Simulation summary

| compound | space group | system | method | result |
|---|---|---|---|---|
| Pb4Zr3O10 | I4/mmm, No. 139 | - | r2SCAN meta-GGA | reflectance R at λ = 589 nm 20.92 %; real part of the complex refractive index at 589 nm 2.686; Im(ñ) at 589 nm 0.000; real part of the complex refractive index at 193 nm 2.394; Im(ñ) at 193 nm 1.978; threshold energy for strong absorption (10 per micrometer) 3.403 eV |
| CuZn5 | Cmmm, No. 65 | at the lattice parameters of AgZn5 | r2SCAN meta-GGA | reflectance R at λ = 589 nm 88.24 %; real part of the complex refractive index at 589 nm 0.963; Im(ñ) at 589 nm 5.376; real part of the complex refractive index at 193 nm 0.384; Im(ñ) at 193 nm 1.846 |